Relaxed structures from a DFT study of a neutral Si atom on As's site in clean GaAs(001)-β2(2×4)

They can include metastable forms and reference structures, such as a clean host or a free molecule. Learned potentials proposed many of the starting structures, and made any amorphous part.

A slab (As87Ga76H24Si, net moment 1 μB), relaxed in r2SCAN+rVV10 with the first 56 atoms held:
188
Lattice="15.9741 0 0 0 15.9741 0 0 0 27.5" pbc="T T F"
H 0.833 0 6
H 3.16 0 6
H 7.154 0 6
H 8.82 0 6
H 11.147 0 6
H 15.141 0 6
H 3.16 3.994 6
H 4.827 3.994 6
H 7.154 3.994 6
H 11.147 3.994 6
H 12.814 3.994 6
H 15.141 3.994 6
H 0.833 7.987 6
H 3.16 7.987 6
H 7.154 7.987 6
H 8.82 7.987 6
H 11.147 7.987 6
H 15.141 7.987 6
H 3.16 11.981 6
H 4.827 11.981 6
H 7.154 11.981 6
H 11.147 11.981 6
H 12.814 11.981 6
H 15.141 11.981 6
As 1.997 0 6.994
As 5.99 0 6.994
As 9.984 0 6.994
As 13.977 0 6.994
As 1.997 3.994 6.994
As 5.99 3.994 6.994
As 9.984 3.994 6.994
As 13.977 3.994 6.994
As 1.997 7.987 6.994
As 5.99 7.987 6.994
As 9.984 7.987 6.994
As 13.977 7.987 6.994
As 1.997 11.981 6.994
As 5.99 11.981 6.994
As 9.984 11.981 6.994
As 13.977 11.981 6.994
Ga 1.997 1.997 8.406
Ga 5.99 1.997 8.406
Ga 9.984 1.997 8.406
Ga 13.977 1.997 8.406
Ga 1.997 5.99 8.406
Ga 5.99 5.99 8.406
Ga 9.984 5.99 8.406
Ga 13.977 5.99 8.406
Ga 1.997 9.984 8.406
Ga 5.99 9.984 8.406
Ga 9.984 9.984 8.406
Ga 13.977 9.984 8.406
Ga 1.997 13.977 8.406
Ga 5.99 13.977 8.406
Ga 9.984 13.977 8.406
Ga 13.977 13.977 8.406
As 0.018 2.02 9.819
As 4.006 1.96 9.826
As 8.011 2.024 9.825
As 12 1.96 9.82
As 0.021 5.976 9.808
As 4.015 6.031 9.807
As 7.999 5.986 9.802
As 12.007 6.046 9.806
As 4.007 9.946 9.827
As 12.008 9.933 9.817
As 0.021 9.998 9.819
As 8.009 9.984 9.826
As 8.002 13.949 9.806
As 0.019 13.955 9.809
As 4.014 14.016 9.805
As 11.999 14.017 9.809
Ga 0.077 4.003 11.238
Ga 4.031 4.009 11.191
Ga 8.093 4.018 11.239
Ga 12.013 4.012 11.171
Ga 0.035 7.98 11.237
Ga 0.078 11.983 11.237
Ga 4.032 11.996 11.191
Ga 8.093 11.982 11.239
Ga 12.015 11.977 11.172
Ga 0.037 15.969 11.225
Ga 8.041 15.96 11.214
Ga 4.079 7.973 11.284
Ga 8.103 7.967 11.268
Ga 12.006 7.983 11.321
Ga 4.08 15.961 11.276
Ga 12.072 15.97 11.279
As 2.059 4.031 12.634
As 6.048 4.001 12.584
As 10.074 4.038 12.644
As 14.02 4.02 12.583
As 2.06 12.011 12.633
As 6.049 11.974 12.584
As 10.077 12.006 12.645
As 14.022 11.994 12.583
As 2.048 15.942 12.649
As 2.049 7.954 12.654
As 6.076 7.985 12.661
Si 10.045 7.958 12.659
As 14.048 7.97 12.678
As 10.039 15.944 12.65
As 6.073 15.971 12.672
As 14.055 15.957 12.694
Ga 10.007 9.945 13.945
Ga 2.081 2.016 13.988
Ga 6.054 2.034 14.033
Ga 10.016 2.02 13.979
Ga 14.031 2.051 14.016
Ga 6.059 5.965 14.04
Ga 2.081 9.999 13.994
Ga 6.059 10.006 14.041
Ga 14.021 10.021 14.02
Ga 6.056 13.937 14.033
Ga 1.987 5.973 14.134
Ga 10.108 6.04 14.087
Ga 14.023 5.952 14.093
Ga 14.034 13.924 14.088
Ga 1.989 13.958 14.126
Ga 10.11 13.956 14.118
As 0.101 2.048 15.362
As 4.054 2.049 15.428
As 11.993 2.04 15.365
As 8.049 2.059 15.431
As 4.051 5.936 15.446
As 8.06 5.919 15.446
As 0.097 10.033 15.362
As 4.054 10.034 15.431
As 11.98 10.032 15.363
As 8.058 10.055 15.432
As 4.052 13.921 15.443
As 8.053 13.914 15.448
As 12.096 5.954 15.6
As 15.958 5.956 15.6
As 12.107 13.946 15.598
As 15.964 13.941 15.597
Ga 4.039 0.002 16.736
Ga 8.061 0.004 16.729
Ga 4.037 7.989 16.741
Ga 8.058 7.99 16.717
Ga 12.28 0.121 16.821
Ga 15.792 0.122 16.813
Ga 12.282 8.109 16.812
Ga 15.788 8.111 16.818
Ga 12.203 3.877 16.973
Ga 15.873 3.873 16.98
Ga 4.103 3.99 16.953
Ga 7.991 3.994 16.962
Ga 12.203 11.855 16.972
Ga 15.876 11.858 16.978
Ga 4.104 11.974 16.953
Ga 7.992 11.972 16.964
As 1.95 0.014 18.082
As 6.05 0.002 18.07
As 10.145 0.016 18.086
As 1.947 8.002 18.087
As 6.051 7.99 18.069
As 10.144 8.003 18.078
As 14.04 0.7 18.427
As 2.062 3.98 18.389
As 10.038 3.982 18.393
As 14.035 8.697 18.427
As 2.064 11.968 18.389
As 10.038 11.969 18.394
As 14.036 3.224 18.492
As 6.044 3.981 18.504
As 14.039 11.224 18.494
As 6.045 11.973 18.504
Ga 2.642 6.13 19.435
Ga 9.45 6.134 19.429
Ga 2.644 14.117 19.433
Ga 9.449 14.116 19.435
Ga 2.66 1.854 19.463
Ga 9.431 1.858 19.463
Ga 2.661 9.842 19.465
Ga 9.432 9.839 19.46
Ga 6.042 1.776 19.738
Ga 6.045 6.199 19.718
Ga 6.045 9.763 19.736
Ga 6.044 14.185 19.722
As 4.098 6.719 21.229
As 7.993 6.72 21.227
As 4.095 14.706 21.231
As 7.992 14.706 21.229
As 4.103 1.239 21.254
As 7.983 1.239 21.251
As 4.106 9.226 21.254
As 7.985 9.227 21.251

A slab (As87Ga76H24Si, net moment 1 μB), relaxed in r2SCAN+rVV10 with the first 56 atoms held:
188
Lattice="15.9741 0 0 0 15.9741 0 0 0 27.5" pbc="T T F"
H 0.833 0 6
H 3.16 0 6
H 7.154 0 6
H 8.82 0 6
H 11.147 0 6
H 15.141 0 6
H 3.16 3.994 6
H 4.827 3.994 6
H 7.154 3.994 6
H 11.147 3.994 6
H 12.814 3.994 6
H 15.141 3.994 6
H 0.833 7.987 6
H 3.16 7.987 6
H 7.154 7.987 6
H 8.82 7.987 6
H 11.147 7.987 6
H 15.141 7.987 6
H 3.16 11.981 6
H 4.827 11.981 6
H 7.154 11.981 6
H 11.147 11.981 6
H 12.814 11.981 6
H 15.141 11.981 6
As 1.997 0 6.994
As 5.99 0 6.994
As 9.984 0 6.994
As 13.977 0 6.994
As 1.997 3.994 6.994
As 5.99 3.994 6.994
As 9.984 3.994 6.994
As 13.977 3.994 6.994
As 1.997 7.987 6.994
As 5.99 7.987 6.994
As 9.984 7.987 6.994
As 13.977 7.987 6.994
As 1.997 11.981 6.994
As 5.99 11.981 6.994
As 9.984 11.981 6.994
As 13.977 11.981 6.994
Ga 1.997 1.997 8.406
Ga 5.99 1.997 8.406
Ga 9.984 1.997 8.406
Ga 13.977 1.997 8.406
Ga 1.997 5.99 8.406
Ga 5.99 5.99 8.406
Ga 9.984 5.99 8.406
Ga 13.977 5.99 8.406
Ga 1.997 9.984 8.406
Ga 5.99 9.984 8.406
Ga 9.984 9.984 8.406
Ga 13.977 9.984 8.406
Ga 1.997 13.977 8.406
Ga 5.99 13.977 8.406
Ga 9.984 13.977 8.406
Ga 13.977 13.977 8.406
As 0.019 2.017 9.821
As 4.002 1.981 9.824
As 8.02 2.033 9.823
As 12.002 1.961 9.82
As 0.02 5.97 9.81
As 4.011 6.008 9.804
As 8.011 5.954 9.802
As 12.001 6.028 9.809
As 4.005 9.943 9.825
As 12 9.94 9.82
As 0.018 10.002 9.819
As 8.012 10.004 9.826
As 0.018 13.958 9.809
As 4.013 14.02 9.805
As 8.002 13.955 9.805
As 11.998 14.025 9.809
Ga 0.083 3.999 11.243
Ga 4.089 4.009 11.237
Ga 12.025 4 11.186
Ga 0.043 7.981 11.232
Ga 8.025 7.962 11.214
Ga 0.085 11.987 11.236
Ga 4.029 11.995 11.182
Ga 8.082 11.994 11.242
Ga 12.027 11.988 11.173
Ga 0.043 15.967 11.231
Ga 8.025 15.97 11.213
Ga 8.016 4.008 11.287
Ga 4.086 7.963 11.268
Ga 12.072 7.979 11.286
Ga 4.085 15.972 11.268
Ga 12.072 15.972 11.286
As 2.066 4.029 12.623
Si 6.046 3.993 12.59
As 10.069 4.028 12.616
As 14.029 4.013 12.588
As 10.032 7.949 12.648
As 2.062 12.014 12.634
As 6.041 11.98 12.584
As 10.077 12.013 12.632
As 14.028 12 12.584
As 10.032 15.949 12.648
As 6.068 0.005 12.681
As 2.055 7.949 12.651
As 6.068 7.976 12.682
As 14.057 7.966 12.697
As 2.055 15.95 12.651
As 14.057 15.96 12.697
Ga 2.09 2.025 13.994
Ga 10.002 2.025 13.989
Ga 14.036 2.047 14.027
Ga 6.042 2.086 13.993
Ga 6.045 5.897 13.993
Ga 2.085 9.997 13.987
Ga 6.048 10.012 14.026
Ga 10.014 9.996 13.984
Ga 14.036 10.031 14.021
Ga 6.047 13.945 14.025
Ga 14.038 5.938 14.099
Ga 1.998 5.962 14.133
Ga 10.098 5.96 14.127
Ga 14.037 13.928 14.093
Ga 1.993 13.964 14.125
Ga 10.107 13.963 14.122
As 0.106 2.047 15.367
As 4.062 2.037 15.434
As 8.032 2.047 15.428
As 11.989 2.037 15.364
As 4.06 5.946 15.449
As 8.037 5.936 15.443
As 0.105 10.033 15.364
As 4.053 10.033 15.432
As 8.045 10.041 15.427
As 11.993 10.021 15.364
As 4.051 13.924 15.447
As 8.048 13.916 15.443
As 12.105 5.959 15.598
As 15.967 5.955 15.604
As 12.107 13.948 15.597
As 15.967 13.944 15.599
Ga 4.028 0.003 16.745
Ga 8.064 0.003 16.731
Ga 4.029 7.988 16.745
Ga 8.065 7.987 16.731
Ga 12.276 0.121 16.825
Ga 15.792 0.125 16.82
Ga 12.278 8.104 16.826
Ga 15.792 8.109 16.82
Ga 4.098 3.988 16.941
Ga 7.999 3.988 16.945
Ga 12.194 3.87 16.973
Ga 15.877 3.872 16.984
Ga 12.193 11.857 16.97
Ga 15.88 11.86 16.978
Ga 4.101 11.975 16.951
Ga 7.998 11.975 16.955
As 1.942 0.01 18.098
As 6.05 0 18.068
As 10.147 0.012 18.09
As 1.943 8.003 18.099
As 6.051 7.989 18.068
As 10.148 8.003 18.091
As 14.035 0.708 18.428
As 2.064 3.98 18.394
As 10.035 3.981 18.392
As 14.037 8.698 18.426
As 2.065 11.967 18.393
As 10.036 11.968 18.392
As 14.031 3.234 18.491
As 6.048 3.983 18.49
As 14.034 11.223 18.485
As 6.049 11.97 18.495
Ga 2.645 6.128 19.439
Ga 9.452 6.128 19.435
Ga 2.642 14.115 19.443
Ga 9.455 14.116 19.439
Ga 2.662 1.855 19.468
Ga 9.434 1.856 19.464
Ga 2.66 9.841 19.472
Ga 9.437 9.842 19.468
Ga 6.05 1.779 19.729
Ga 6.051 6.194 19.713
Ga 6.05 9.762 19.733
Ga 6.051 14.184 19.717
As 4.107 6.719 21.228
As 7.995 6.719 21.23
As 4.106 14.704 21.231
As 7.996 14.705 21.231
As 4.114 1.238 21.251
As 7.987 1.238 21.251
As 4.114 9.226 21.254
As 7.988 9.227 21.254

A slab (As87Ga76H24Si, net moment 1 μB), relaxed in r2SCAN+rVV10 with the first 56 atoms held:
188
Lattice="15.9741 0 0 0 15.9741 0 0 0 27.5" pbc="T T F"
H 0.833 0 6
H 3.16 0 6
H 7.154 0 6
H 8.82 0 6
H 11.147 0 6
H 15.141 0 6
H 3.16 3.994 6
H 4.827 3.994 6
H 7.154 3.994 6
H 11.147 3.994 6
H 12.814 3.994 6
H 15.141 3.994 6
H 0.833 7.987 6
H 3.16 7.987 6
H 7.154 7.987 6
H 8.82 7.987 6
H 11.147 7.987 6
H 15.141 7.987 6
H 3.16 11.981 6
H 4.827 11.981 6
H 7.154 11.981 6
H 11.147 11.981 6
H 12.814 11.981 6
H 15.141 11.981 6
As 1.997 0 6.994
As 5.99 0 6.994
As 9.984 0 6.994
As 13.977 0 6.994
As 1.997 3.994 6.994
As 5.99 3.994 6.994
As 9.984 3.994 6.994
As 13.977 3.994 6.994
As 1.997 7.987 6.994
As 5.99 7.987 6.994
As 9.984 7.987 6.994
As 13.977 7.987 6.994
As 1.997 11.981 6.994
As 5.99 11.981 6.994
As 9.984 11.981 6.994
As 13.977 11.981 6.994
Ga 1.997 1.997 8.406
Ga 5.99 1.997 8.406
Ga 9.984 1.997 8.406
Ga 13.977 1.997 8.406
Ga 1.997 5.99 8.406
Ga 5.99 5.99 8.406
Ga 9.984 5.99 8.406
Ga 13.977 5.99 8.406
Ga 1.997 9.984 8.406
Ga 5.99 9.984 8.406
Ga 9.984 9.984 8.406
Ga 13.977 9.984 8.406
Ga 1.997 13.977 8.406
Ga 5.99 13.977 8.406
Ga 9.984 13.977 8.406
Ga 13.977 13.977 8.406
As 0.02 2.022 9.82
As 4.008 1.965 9.827
As 8.01 2.026 9.827
As 12.006 1.97 9.814
As 0.021 5.972 9.809
As 4.017 6.028 9.808
As 8.002 5.962 9.809
As 12.007 6.024 9.806
As 4.006 9.941 9.826
As 11.999 9.94 9.82
As 0.018 10.006 9.819
As 8.011 10.002 9.824
As 0.018 13.957 9.809
As 4.013 14.022 9.805
As 8 13.953 9.803
As 11.997 14.027 9.809
Ga 0.082 4.002 11.242
Ga 4.029 4.009 11.197
Ga 11.968 4 11.209
Ga 0.035 7.983 11.228
Ga 8.05 7.969 11.224
Ga 0.085 11.989 11.236
Ga 4.029 11.997 11.183
Ga 8.083 11.994 11.242
Ga 12.026 11.991 11.167
Ga 0.036 15.97 11.225
Ga 8.046 15.962 11.215
Ga 12.068 0.008 11.276
Ga 8.123 3.997 11.281
Ga 4.084 7.973 11.283
Ga 12.067 7.973 11.279
Ga 4.082 15.964 11.28
As 2.062 4.033 12.637
As 6.047 3.996 12.579
Si 10.087 4.037 12.63
As 14.025 4.02 12.57
As 2.063 12.016 12.634
As 6.041 11.982 12.584
As 10.077 12.015 12.63
As 14.026 12.003 12.582
As 2.048 15.947 12.649
As 6.076 0.005 12.674
As 2.048 7.957 12.651
As 6.076 7.98 12.677
As 10.04 7.956 12.664
As 14.052 7.969 12.696
As 10.04 15.946 12.658
As 14.052 15.967 12.693
Ga 9.988 2.063 13.933
Ga 2.079 2.018 13.991
Ga 6.054 2.039 14.043
Ga 14.023 2.061 14.017
Ga 6.063 5.948 14.045
Ga 2.084 10.003 13.99
Ga 6.053 10.016 14.037
Ga 10.018 10.002 13.983
Ga 14.034 10.034 14.016
Ga 6.051 13.946 14.033
Ga 10.113 5.914 14.084
Ga 14.028 5.935 14.093
Ga 1.989 5.977 14.133
Ga 14.034 13.935 14.085
Ga 1.99 13.964 14.126
Ga 10.107 13.96 14.118
As 11.972 2.046 15.348
As 0.097 2.056 15.361
As 4.05 2.051 15.433
As 8.052 2.054 15.435
As 4.052 5.94 15.448
As 8.064 5.941 15.45
As 0.103 10.04 15.364
As 4.054 10.037 15.433
As 8.05 10.047 15.433
As 11.995 10.026 15.367
As 4.05 13.927 15.447
As 8.05 13.918 15.446
As 12.1 5.979 15.599
As 15.961 5.963 15.601
As 15.963 13.948 15.596
As 12.106 13.954 15.593
Ga 4.033 0.006 16.741
Ga 8.053 0.006 16.732
Ga 4.038 7.991 16.743
Ga 8.059 7.992 16.734
Ga 12.271 0.132 16.811
Ga 15.79 0.13 16.811
Ga 12.289 8.111 16.831
Ga 15.79 8.118 16.82
Ga 12.199 3.882 16.952
Ga 15.874 3.88 16.978
Ga 4.101 3.993 16.955
Ga 7.995 3.996 16.951
Ga 12.197 11.864 16.968
Ga 15.878 11.867 16.976
Ga 4.103 11.979 16.953
Ga 7.997 11.978 16.961
As 1.944 0.019 18.088
As 6.045 0.004 18.074
As 10.142 0.023 18.083
As 1.948 8.006 18.088
As 6.049 7.999 18.076
As 10.148 8.008 18.088
As 14.031 0.716 18.414
As 2.061 3.986 18.393
As 10.039 3.988 18.388
As 14.043 8.712 18.436
As 2.063 11.972 18.391
As 10.039 11.974 18.394
As 14.028 3.244 18.483
As 6.047 3.99 18.499
As 14.036 11.236 18.489
As 6.047 11.975 18.501
Ga 2.644 6.135 19.438
Ga 9.45 6.134 19.433
Ga 2.643 14.121 19.435
Ga 9.45 14.124 19.431
Ga 2.661 1.86 19.465
Ga 9.43 1.867 19.459
Ga 2.662 9.846 19.467
Ga 9.432 9.846 19.466
Ga 6.044 1.784 19.735
Ga 6.046 6.203 19.72
Ga 6.043 9.77 19.742
Ga 6.044 14.188 19.723
As 7.985 1.246 21.249
As 4.1 6.726 21.233
As 7.993 6.724 21.23
As 4.096 14.71 21.232
As 7.994 14.713 21.227
As 4.106 1.243 21.253
As 4.104 9.233 21.26
As 7.984 9.232 21.256

A slab (As87Ga76H24Si, net moment 1 μB), relaxed in r2SCAN+rVV10 with the first 56 atoms held:
188
Lattice="15.9741 0 0 0 15.9741 0 0 0 27.5" pbc="T T F"
H 0.833 0 6
H 3.16 0 6
H 7.154 0 6
H 8.82 0 6
H 11.147 0 6
H 15.141 0 6
H 3.16 3.994 6
H 4.827 3.994 6
H 7.154 3.994 6
H 11.147 3.994 6
H 12.814 3.994 6
H 15.141 3.994 6
H 0.833 7.987 6
H 3.16 7.987 6
H 7.154 7.987 6
H 8.82 7.987 6
H 11.147 7.987 6
H 15.141 7.987 6
H 3.16 11.981 6
H 4.827 11.981 6
H 7.154 11.981 6
H 11.147 11.981 6
H 12.814 11.981 6
H 15.141 11.981 6
As 1.997 0 6.994
As 5.99 0 6.994
As 9.984 0 6.994
As 13.977 0 6.994
As 1.997 3.994 6.994
As 5.99 3.994 6.994
As 9.984 3.994 6.994
As 13.977 3.994 6.994
As 1.997 7.987 6.994
As 5.99 7.987 6.994
As 9.984 7.987 6.994
As 13.977 7.987 6.994
As 1.997 11.981 6.994
As 5.99 11.981 6.994
As 9.984 11.981 6.994
As 13.977 11.981 6.994
Ga 1.997 1.997 8.406
Ga 5.99 1.997 8.406
Ga 9.984 1.997 8.406
Ga 13.977 1.997 8.406
Ga 1.997 5.99 8.406
Ga 5.99 5.99 8.406
Ga 9.984 5.99 8.406
Ga 13.977 5.99 8.406
Ga 1.997 9.984 8.406
Ga 5.99 9.984 8.406
Ga 9.984 9.984 8.406
Ga 13.977 9.984 8.406
Ga 1.997 13.977 8.406
Ga 5.99 13.977 8.406
Ga 9.984 13.977 8.406
Ga 13.977 13.977 8.406
As 0.018 2.021 9.819
As 4.006 1.959 9.826
As 8.012 2.027 9.826
As 11.998 1.961 9.818
As 0.025 5.983 9.804
As 4.016 6.03 9.806
As 8.005 5.969 9.808
As 11.997 6.035 9.811
As 4.009 9.945 9.827
As 11.998 9.94 9.821
As 0.025 9.988 9.815
As 8.014 10.003 9.828
As 8.002 13.946 9.806
As 0.018 13.952 9.81
As 4.014 14.016 9.805
As 11.997 14.016 9.807
Ga 0.072 4.01 11.229
Ga 4.023 4.008 11.189
Ga 12.04 4.004 11.18
Ga 8.04 7.972 11.229
Ga 0.073 11.974 11.229
Ga 4.023 11.995 11.188
Ga 12.037 11.984 11.179
Ga 0.036 15.967 11.219
Ga 8.041 15.959 11.215
Ga 8.092 4.01 11.253
Ga 4.074 7.972 11.283
Ga 12.113 7.982 11.312
Ga 15.945 7.978 11.264
Ga 8.091 11.992 11.252
Ga 4.078 15.96 11.276
Ga 12.073 15.969 11.278
As 2.054 4.033 12.632
As 6.043 3.995 12.585
As 10.085 4.032 12.639
As 14.031 4.016 12.599
As 2.042 7.953 12.636
As 10.044 7.955 12.646
As 2.055 12.005 12.632
As 6.042 11.979 12.584
As 10.084 12.006 12.639
As 14.03 11.998 12.597
As 2.046 15.942 12.647
As 6.07 7.983 12.675
Si 14.055 7.969 12.694
As 10.039 15.942 12.651
As 6.073 15.971 12.672
As 14.054 15.956 12.691
Ga 2.077 2.017 13.984
Ga 6.052 2.03 14.037
Ga 10.021 2.016 13.99
Ga 14.034 2.045 14.013
Ga 6.05 5.953 14.041
Ga 14.026 6.006 14.047
Ga 2.07 9.988 13.988
Ga 6.048 10.016 14.04
Ga 10.024 9.991 13.998
Ga 14.019 9.975 13.968
Ga 6.053 13.939 14.036
Ga 1.977 5.982 14.126
Ga 10.122 5.979 14.136
Ga 14.035 13.928 14.086
Ga 1.986 13.954 14.12
Ga 10.115 13.955 14.127
As 0.101 2.046 15.363
As 4.05 2.047 15.427
As 11.997 2.035 15.369
As 8.049 2.056 15.432
As 4.045 5.935 15.445
As 8.053 5.926 15.448
As 0.085 10.036 15.352
As 4.047 10.033 15.429
As 8.046 10.042 15.433
As 12.003 10.03 15.37
As 4.048 13.921 15.442
As 8.053 13.913 15.448
As 12.122 5.949 15.604
As 15.948 5.948 15.593
As 12.111 13.945 15.602
As 15.964 13.941 15.596
Ga 4.036 0.001 16.736
Ga 8.064 0.001 16.732
Ga 4.032 7.988 16.739
Ga 8.061 7.988 16.733
Ga 12.28 0.118 16.828
Ga 15.792 0.121 16.814
Ga 12.281 8.104 16.817
Ga 15.786 8.108 16.8
Ga 12.196 3.873 16.975
Ga 15.871 3.877 16.974
Ga 4.099 3.988 16.952
Ga 8 3.989 16.964
Ga 12.193 11.853 16.975
Ga 15.873 11.853 16.97
Ga 4.099 11.973 16.951
Ga 8 11.973 16.964
As 1.95 0.012 18.085
As 6.05 0.001 18.068
As 10.144 0.014 18.093
As 1.943 8.001 18.084
As 6.048 7.988 18.069
As 10.145 8.001 18.088
As 14.041 0.702 18.429
As 2.062 3.978 18.39
As 10.036 3.978 18.402
As 14.04 8.691 18.422
As 2.062 11.967 18.389
As 10.035 11.97 18.403
As 14.035 3.228 18.489
As 6.046 3.982 18.497
As 14.035 11.217 18.487
As 6.046 11.97 18.497
Ga 2.643 6.129 19.43
Ga 9.444 6.131 19.436
Ga 2.649 14.115 19.433
Ga 9.443 14.117 19.442
Ga 2.665 1.853 19.464
Ga 9.426 1.854 19.47
Ga 2.662 9.84 19.46
Ga 9.427 9.839 19.466
Ga 6.046 1.776 19.735
Ga 6.045 6.196 19.719
Ga 6.045 9.763 19.735
Ga 6.047 14.183 19.718
As 4.097 6.718 21.227
As 7.989 6.717 21.233
As 4.102 14.705 21.23
As 7.987 14.706 21.237
As 4.109 1.237 21.253
As 7.98 1.238 21.258
As 4.106 9.225 21.251
As 7.981 9.225 21.256

A slab (As87Ga76H24Si, net moment 1 μB), relaxed in r2SCAN+rVV10 with the first 56 atoms held:
188
Lattice="15.9741 0 0 0 15.9741 0 0 0 27.5" pbc="T T F"
H 0.833 0 6
H 3.16 0 6
H 7.154 0 6
H 8.82 0 6
H 11.147 0 6
H 15.141 0 6
H 3.16 3.994 6
H 4.827 3.994 6
H 7.154 3.994 6
H 11.147 3.994 6
H 12.814 3.994 6
H 15.141 3.994 6
H 0.833 7.987 6
H 3.16 7.987 6
H 7.154 7.987 6
H 8.82 7.987 6
H 11.147 7.987 6
H 15.141 7.987 6
H 3.16 11.981 6
H 4.827 11.981 6
H 7.154 11.981 6
H 11.147 11.981 6
H 12.814 11.981 6
H 15.141 11.981 6
As 1.997 0 6.994
As 5.99 0 6.994
As 9.984 0 6.994
As 13.977 0 6.994
As 1.997 3.994 6.994
As 5.99 3.994 6.994
As 9.984 3.994 6.994
As 13.977 3.994 6.994
As 1.997 7.987 6.994
As 5.99 7.987 6.994
As 9.984 7.987 6.994
As 13.977 7.987 6.994
As 1.997 11.981 6.994
As 5.99 11.981 6.994
As 9.984 11.981 6.994
As 13.977 11.981 6.994
Ga 1.997 1.997 8.406
Ga 5.99 1.997 8.406
Ga 9.984 1.997 8.406
Ga 13.977 1.997 8.406
Ga 1.997 5.99 8.406
Ga 5.99 5.99 8.406
Ga 9.984 5.99 8.406
Ga 13.977 5.99 8.406
Ga 1.997 9.984 8.406
Ga 5.99 9.984 8.406
Ga 9.984 9.984 8.406
Ga 13.977 9.984 8.406
Ga 1.997 13.977 8.406
Ga 5.99 13.977 8.406
Ga 9.984 13.977 8.406
Ga 13.977 13.977 8.406
As 0.026 2.032 9.816
As 4.008 1.965 9.826
As 8.013 2.024 9.827
As 11.995 1.974 9.816
As 0.026 5.964 9.805
As 4.017 6.027 9.806
As 8.004 5.966 9.808
As 11.999 6.009 9.813
As 4.006 9.943 9.826
As 11.999 9.938 9.82
As 0.018 10.001 9.819
As 8.012 10.008 9.826
As 0.018 13.961 9.808
As 4.014 14.022 9.806
As 8.002 13.952 9.805
As 11.997 14.024 9.808
Ga 0.027 0.007 11.219
Ga 4.025 4.01 11.195
Ga 12.088 3.991 11.227
Ga 0.025 7.973 11.224
Ga 8.045 7.974 11.223
Ga 0.081 11.989 11.231
Ga 4.026 11.997 11.183
Ga 8.089 11.995 11.248
Ga 12.03 11.988 11.17
Ga 8.043 15.96 11.22
Ga 12.082 0.004 11.275
Ga 0.014 4 11.275
Ga 8.088 4.008 11.256
Ga 4.075 7.972 11.279
Ga 12.087 7.97 11.277
Ga 4.075 15.965 11.278
As 2.052 4.034 12.614
As 6.043 3.996 12.587
As 10.085 4.029 12.626
Si 14.034 4.017 12.592
As 2.043 7.953 12.649
As 2.059 12.016 12.632
As 6.042 11.982 12.583
As 10.082 12.014 12.635
As 14.027 12.002 12.583
As 2.042 15.952 12.647
As 6.071 0.002 12.672
As 6.072 7.983 12.673
As 10.047 7.95 12.651
As 14.056 7.964 12.71
As 10.045 15.951 12.65
As 14.055 15.965 12.703
Ga 2.068 2.029 13.986
Ga 6.05 2.034 14.041
Ga 10.022 2.025 13.994
Ga 14.027 2.095 13.976
Ga 6.052 5.954 14.042
Ga 2.079 10 13.985
Ga 6.051 10.018 14.036
Ga 10.024 9.998 13.987
Ga 14.035 10.032 14.009
Ga 6.051 13.944 14.034
Ga 14.034 5.881 14.055
Ga 1.975 5.965 14.127
Ga 10.124 5.964 14.134
Ga 14.034 13.932 14.082
Ga 1.987 13.967 14.12
Ga 10.114 13.964 14.124
As 0.09 2.048 15.36
As 12.003 2.033 15.367
As 4.047 2.053 15.427
As 8.048 2.059 15.434
As 4.045 5.939 15.444
As 8.055 5.93 15.448
As 0.101 10.036 15.363
As 4.051 10.036 15.428
As 8.05 10.044 15.429
As 11.999 10.023 15.368
As 4.048 13.927 15.442
As 8.053 13.918 15.445
As 12.124 5.972 15.605
As 15.951 5.968 15.601
As 15.963 13.95 15.595
As 12.111 13.952 15.599
Ga 4.034 0.007 16.735
Ga 8.062 0.005 16.731
Ga 4.035 7.991 16.739
Ga 8.064 7.991 16.732
Ga 12.275 0.124 16.829
Ga 15.793 0.13 16.814
Ga 12.282 8.107 16.832
Ga 15.791 8.112 16.818
Ga 4.101 11.978 16.949
Ga 12.199 3.876 16.962
Ga 15.874 3.88 16.966
Ga 4.099 3.992 16.952
Ga 8.001 3.992 16.964
Ga 12.196 11.861 16.969
Ga 15.877 11.865 16.972
Ga 8.001 11.977 16.959
As 1.95 0.017 18.087
As 6.049 0.006 18.067
As 10.141 0.015 18.092
As 1.95 8.008 18.089
As 6.051 7.992 18.069
As 10.144 8.009 18.092
As 14.039 0.717 18.423
As 2.062 3.986 18.391
As 10.04 3.985 18.399
As 14.042 8.708 18.431
As 2.065 11.971 18.389
As 10.037 11.971 18.397
As 14.035 3.242 18.486
As 6.047 3.988 18.498
As 14.036 11.233 18.488
As 6.048 11.974 18.494
Ga 2.648 6.134 19.434
Ga 9.448 6.134 19.438
Ga 2.65 14.119 19.433
Ga 9.444 14.119 19.439
Ga 2.665 1.86 19.462
Ga 9.428 1.86 19.467
Ga 2.669 9.846 19.466
Ga 9.427 9.846 19.47
Ga 6.047 1.78 19.734
Ga 6.049 6.201 19.72
Ga 6.048 9.768 19.734
Ga 6.046 14.187 19.716
As 4.103 6.725 21.23
As 7.992 6.724 21.234
As 4.102 14.708 21.23
As 7.987 14.708 21.234
As 4.109 1.241 21.252
As 7.982 1.241 21.255
As 4.113 9.232 21.256
As 7.982 9.232 21.259
